formula & method & remark & result \\
\hline
NbAs(101)/CaNb2O4(010) stack & r²SCAN+rVV10 & this method failed a lab check: work of separation & work of separation 1.51 J/m² \\
LaRh2(100)/LaCuOS(001) stack & r²SCAN+rVV10 & this method failed a lab check: work of separation & work of separation 2.74 J/m² \\
largely disordered NbNi on amorphous ZrO2 & r2SCAN meta-GGA & a learned potential made the glass & work function of the parted electrode 3.900 eV; unrelaxed work of separation 3.491 J/m² \\
LaScO3/NaxAg1−xNbO3 (x = 0.5) on a (001) KNbO3 substrate & a dielectric-dependent hybrid with spin–orbit coupling & - & hole barrier from the first layer into the second -0.532 eV; computed first layer's gap 6.197 eV; computed second layer's gap 2.596 eV \\